Calculated properties

the Al adatom on Al/Ni-terminated D513 Ni2Al3(11-20), ideal cut by DFT (PBEsol) (remark: the same calculation in r2SCAN missed its lab check on pure metals' adatoms; its lowest form is Al on Ni's site plus Ni adatom; this ideal face wouldn't be stable in equilibrium) => migration barrier (along [001]) 0.47 eV, migration barrier counted from the lowest metastable state on its path (along [001]) 0.45 eV, migration barrier (across [001]) 1.12 eV, migration barrier counted from the lowest metastable state on its path (across [001]) 1.09 eV
fcc Al, vacancy-mediated silicon diffusion on the aluminum sublattice, path: the lowest for long-range travel by RPBE => migration barrier 0.53 eV
Ni vacancy on Ni/Si-terminated δ-Ni2Si(101), without reconstruction, thermodynamically most stable termination by RPBE (remark: the same calculation in r2SCAN missed its lab check on pure metals' adatoms) => migration barrier (along [010]) 0.77 eV, activation energy of diffusion, formation plus migration (along [010], stoichiometric crystal at 300 °C) 1.07 eV, migration barrier (across [010]) 1.47 eV, activation energy of diffusion, formation plus migration (across [010], stoichiometric crystal at 300 °C) 1.77 eV
the Al adatom on Al-terminated I4/mmm Al4Ca(112), ideal cut, lowest-energy termination by DFT (r2SCAN) (remark: this method missed its lab check on pure metals' adatoms) => migration barrier (along [-110]) 0.75 eV, activation energy of diffusion, formation plus migration (along [-110], stoichiometric crystal at 300 °C) 1.29 eV, migration barrier (across [-110]) 0.95 eV, activation energy of diffusion, formation plus migration (across [-110], stoichiometric crystal at 300 °C) 1.49 eV
θ-Al₂O₃ (No. 12), gallium hopping between interstitial positions, path: the lowest for long-range travel along one line, charge +1 by DFT (PBEsol) (remark: not checked against measurements) => migration barrier 0.49 eV
diffusion of the Al self-interstitial along the coincidence interface of RuAl(110) with Ta-terminated WC-type TaN(0001), periodic interface cell with 6:10 surface cells, 24.7° between the lattices, TaN strain 1.6% × -0.5% by RPBE (remark: the same calculation in r2SCAN missed its lab check; an idealized interface) => migration barrier (along [001]) 1.24 eV, migration barrier (along [1-10]) 1.24 eV
bixbyite In₂O₃, nitrogen hopping between interstitial positions, path: the lowest for long-range travel, charge +3 by hybrid DFT (HSE06) (remark: not checked against measurements) => migration barrier 0.99 eV
orthorhombic Mo₂C (No. 60), tungsten diffusion via vacancies, substituting for Mo, with an Mo vacancy partner, cell setting a < c < b by HSE06 on r²SCAN geometries (remark: not checked against measurements; a hybrid on so coarse a k-mesh is unreliable in a metal; activation energies built on it missed their lab check) => migration barrier (within the (010) plane) 2.76 eV, top of the highest hop in which the guest moves (above the lowest guest-vacancy pair) 2.76 eV
hexagonal WC (No. 187), silver diffusion via vacancies, substitutional on the C site, paired with V_C by DFT (r2SCAN) (remark: not checked against measurements; an upper bound; activation energies built on it missed their lab check) => migration barrier (within the (001) plane) 3.78 eV, upper bound on the migration barrier (in all three dimensions) 5.08 eV, top of the highest hop in which the guest moves (above the lowest guest-vacancy pair) 1.65 eV
monoclinic ZrO₂ (No. 14), lithium hopping between interstitial positions, path: the lowest for long-range travel within one plane, charge +1 by DFT (r2SCAN) (remark: not checked against measurements) => migration barrier 1.11 eV
Ti2AlC (P63/mmc), Co migration by the vacancy mechanism, on Al's site, paired with a vacancy of Al by HSE06 on r²SCAN geometries (remark: not checked against measurements; a lower path may be missing; a hybrid on so coarse a k-mesh is unreliable in a metal; activation energies built on it missed their lab check) => migration barrier (within the (001) plane) 0.97 eV
cubic Nb (No. 229), titanium diffusion via vacancies, substitutional on the Nb site, paired with V_Nb by optB86b-vdW on r²SCAN geometries (remark: not checked against measurements) => migration barrier (in all three dimensions) 0.57 eV, top of the highest hop in which the guest moves (above the lowest guest-vacancy pair) 0.49 eV, solute-vacancy binding energy (positive if they attract) 0.13 eV
TiN (Fm-3m), Ag migration by the interstitial mechanism by HSE06 on r²SCAN geometries (remark: not checked against measurements; a hybrid on so coarse a k-mesh is unreliable in a metal) => migration barrier (in all three dimensions) 0.63 eV
tetragonal AlTiN₂ (No. 141), gold hopping between interstitial positions, ordered alloy by DFT (r2SCAN) (remark: not checked against measurements) => migration barrier (along [100]) 1.79 eV, migration barrier (in all three dimensions) 2.16 eV, solution energy at the highest saddle (against bulk Au) 13.92 eV
vacant Al site at the Ca-terminated (100) surface of C15-phase Al₂Ca, without reconstruction, thermodynamically most stable termination by RPBE (remark: the same calculation in r2SCAN missed its lab check on pure metals' adatoms; its lowest form is Ca vacancy plus Ca on Al's site; this ideal face wouldn't be stable in equilibrium) => migration barrier (along the faster of two perpendicular surface axes) 0.82 eV, activation energy of diffusion, formation plus migration (along the faster of two perpendicular surface axes, stoichiometric crystal at 300 °C) 1.14 eV, migration barrier counted from the lowest metastable state on its path (along the faster of two perpendicular surface axes) 0.63 eV, migration barrier (along the slower of two perpendicular surface axes) 1.52 eV, activation energy of diffusion, formation plus migration (along the slower of two perpendicular surface axes, stoichiometric crystal at 300 °C) 1.84 eV, migration barrier counted from the lowest metastable state on its path (along the slower of two perpendicular surface axes) 1.33 eV
diffusion of the Si vacancy in bulk C54 TiSi2 by DFT (PBEsol) (remark: the same calculation in r2SCAN missed its lab check) => migration barrier 0.48 eV